tetragonal ZnBeO2 (zinc beryllium oxide) (I-42d) / derived from HSE06, and from the study of self-trapping (r2SCAN, with the carrier's self-interaction removed), with any spin-orbit correction / calculated energy gap, corrected for any spin-orbit coupling, minus the depth of the self-trapped hole (STH) state measured from the VBM 3.66 eV